DFT results

- bare monoclinic HfO2(-111), reaction SiH3* → SiH2* + H* (further dissociation; following SiH3(NiPr2) → SiH3* + NiPr2*; the grafted Si is bonded to one O of the surface), 1.31 nm² cell: r²SCAN+rVV10 (remark: charges from the smooth valence density) q_Bader(reacting Hf) at the TS 2.52 e, q_Bader(reacting O) at the TS -1.52 e, q_Bader(reacting Si) at the TS 2.87 e, q_Bader(reacting H) at the TS -0.55 e